Computed values

hexagonal FeRbBr3 (#194); r2SCAN+rVV10; density: 4.35 g/cm³; cohesion energy: 3.29 eV per atom
trigonal InTl2Br3 (#164); r2SCAN+rVV10; density: 6.91 g/cm³; E_compound − E_competing phases: 16 meV/atom; cohesion energy: 2.83 eV per atom